First-principles data

G0W0@r2SCAN run on K2LiAlP2 (Ibam) finished: calculated band gap by G0W0 = 3.23 eV